{"formula": "K4CuAs2", "sg": "R-3m", "xc": "PET-OMat-S (machine-learned potential)", "minimum optical phonon frequency ω_min at the Γ point (imaginary modes negative) [1/cm]": 42.77}
{"formula": "CuAgIn5Sn", "sg": "P4mm", "xc": "LDA", "remark": "doubtful", "average DOS within approximately ±0.2 eV of the Fermi level [states/eV per atom]": 0.361}